HfAgKTe2Se [P21/m, no. 11], nickel-for-hafnium substitution (NiHf) by r2SCAN+rVV10 with HSE06 band edges (remark: further charges may be stable) -> transition level ε(2-/-) measured from the VBM 0.28 eV, transition level ε(2-/-) measured down from the CBM 0.34 eV
BaSi7P10 [P1, no. 1], antisite silicon on the phosphorus sublattice (SiP), Wyckoff position 1a at (0.92, 0.64, 0.17), chemical potentials most favourable to the defect by r2SCAN with HSE06 band edges (remark: further charges may be stable) -> formation energy with the Fermi level at midgap 0.91 eV
ilmenite-type CuVO3 [R-3], Cl on O's site by r2SCAN with HSE06 band edges (remark: further charges may be stable) -> no-phonon line energy for hole trapping by the defect in charge state 0 0.98 eV, dFC (hole capture, initial charge state 0) 0.20 eV, mean phonon energy of the q → q + 1 hole-capture transition with q = 0 46 meV, lower bound on the electron–phonon coupling strength (Huang–Rhys S) for hole capture at defect charge 0 4.4, classical nonradiative hole-trapping barrier (defect charge 0 before capture) 0.75 eV, luminescence band maximum for radiative capture of a hole by the defect with charge 0 0.78 eV
BaCo2P2O8 (01-15) [R-3, no. 148], terminated by O over O, from the bulk band edges by r2SCAN+U -> IP 6.92 eV
Pt2KS3 [R-3m, no. 166], bromine-for-sulfur substitution (BrS), optimal growth conditions for forming the defect by r2SCAN with HSE06 band edges -> formation energy E_f of the defect with charge +1 for a Fermi level at the top of the valence band 1.14 eV, formation energy E_f of the defect with charge 0 for a Fermi level at the top of the valence band 2.34 eV, formation energy E_f of the defect with charge -1 for a Fermi level at the top of the valence band 4.17 eV
anti-Ruddlesden-Popper Ca4Sb2O, antisite oxygen on the antimony sublattice (OSb) by r2SCAN+rVV10 with HSE06 band edges -> no-phonon line energy for hole trapping by the defect in charge state 0 1.31 eV, dFC (hole capture, initial charge state 0) 0.95 eV
PdZnLa2O6 [P21/c, no. 14], fluorine-for-oxygen substitution (FO), 4e site (0.34, 0.21, 0.05) by r2SCAN with HSE06 band edges -> emission linewidth at 300 K for hole capture by the 0 charge state 0.50 eV
Ni2FeO5B ludwigite (001), terminated by a half layer of Ni3O4 over NiFe2O6B2, from the bulk band edges by HSE06 -> electron affinity (EA) 3.76 eV
Sr3ScP3 [P21/c], O on P's site, site 4e at 0.38 0.08 0.66 by r2SCAN+rVV10 with HSE06 band edges -> no-phonon line energy for hole trapping by the defect in charge state 0 1.94 eV, dFC (hole capture, initial charge state 0) 0.55 eV, mean phonon energy of the q → q + 1 hole-capture transition with q = 0 30 meV, lower bound on the electron–phonon coupling strength (Huang–Rhys S) for hole capture at defect charge 0 18.5, classical nonradiative hole-trapping barrier (defect charge 0 before capture) 0.87 eV, luminescence band maximum for radiative capture of a hole by the defect with charge 0 1.39 eV
TiLaGe3 (10-11) [P63/mmc, no. 194], terminated by 2 Ge over Ti and, on the other side, terminated by Ge over La by r²SCAN -> averaged surface energy E_surf 1.29 J/m^2, isotropic part of the mean tensile surface stress 0.7 N/m
zinc-blende GaP [F-43m], S on P's site next to a vacancy of P by HSE06 (remark: S_P–v_P(-2) can rearrange into a lower defect; S_P–v_P can rearrange into a lower defect; v_P(-3) can rearrange into a lower defect; v_P can rearrange into a lower defect; a lower state of v_P(-3) may be missing) -> pair binding energy for n-type limit, EF = Ec (> 0 is attractive) 1.18 eV
NbLi8O6 [P-1, no. 2] by r²SCAN -> E_hull 57 meV per atom, E_coh per atom 4.59 eV/atom, density 3.13 g/cm^3